Simulation summary

Calculations on a Hf atom (bonded to 6 O at 2.01 to 2.81 Å; 2.0 Å from the defect's centre; 4.8 Å into the amorphous HfO2 from the interface) at an O vacancy (charge 0; 5.5 Å into the amorphous HfO2 from the interface) in a stack of amorphous HfO2 on amorphous SiO2 with r²SCAN ΔSCF on HSE06 geometries (remark: atoms' shifts narrowly missed their lab check; one small model of the interface; the frozen core made Hf's shifts 21% too large in test molecules) yield a Hf 4f core-level shift (CLS) referenced to the same atom in the defect-free cell of -0.77 eV.
Calculations on the tantalum interstitial (Ta_{i}) in monoclinic HfO2 (P21/c) (charge +1, atom: Hf with 7 O at 2.05 to 2.32 Å and 1 Ta at 2.57 Å, 2.6 Å from the defect) with PBEsol ΔSCF on r²SCAN geometries (remark: such values missed their lab check, which had only other elements; the frozen core may make Hf's shifts 10 to 20% too large; less sure, as charge may have moved towards the hole) yield a Hf 4f binding energy shift with respect to the pristine bulk of -1.14 eV.
With HSE06 ΔSCF on r²SCAN geometries, we obtain for a pair made of an aluminum dopant on a hafnium site and the oxygen vacancy (Al_{Hf}–V_{O}) in hafnium zirconium oxide (HfZrO4) (Pc) (polar orthorhombic phase, Hf and Zr in alternate (001) planes, charge -1, on the O site with 2 Hf at 2.13 to 2.25 Å and 2 Zr at 2.13 to 2.26 Å, atom: Hf with 6 O at 2.05 to 2.23 Å, 2.1 Å from the defect) (remark: such values missed their lab check, which had only other elements; the frozen core may make Hf's shifts 10 to 20% too large) a Hf 4f binding energy shift with respect to the pristine bulk of -1.23 eV.